{"compound": "Cu substituting for Al at the coincidence interface of RuAl(110) with Ti-terminated TiN(111)", "system": "most stable site, one solute atom per 1.64 nm², matched at 13:21 surface cells, rotated by 11.3°, TiN strained by 1.7% and -1.2%", "method": "r2SCAN", "remark": "an idealized interface, with no sites tried inside the TiN", "shortest Cu–Ru interatomic distance involving the solute [Å]": 2.54, "shortest Cu–Ti interatomic distance involving the solute [Å]": 2.61, "shortest Cu–Al interatomic distance involving the solute [Å]": 2.94, "shortest Cu–N interatomic distance involving the solute [Å]": 3.41, "QTAIM charge of the Cu solute [e]": -0.23, "magnetic moment of the Cu solute (Hirshfeld) [Bohr magnetons]": 0.00}
{"compound": "copper segregated at the Ru(0001)∥N-terminated wz-AlN(0001̄) coincidence interface", "system": "energetically preferred site, 0.76 nm² of interface per solute atom, 4:3 surface cells matched at 30°, mismatch strain of 0.5% and 0.5% taken up by AlN", "method": "r2SCAN", "remark": "an idealized interface, with no sites tried inside the AlN", "shortest Cu–Ru interatomic distance involving the solute [Å]": 2.54, "shortest Cu–N interatomic distance involving the solute [Å]": 2.77, "shortest Cu–Al interatomic distance involving the solute [Å]": 3.18, "QTAIM charge of the Cu solute [e]": 0.21, "magnetic moment of the Cu solute (Hirshfeld) [Bohr magnetons]": 0.00, "Voronoi cell volume of the Cu solute [Å3]": 13.7}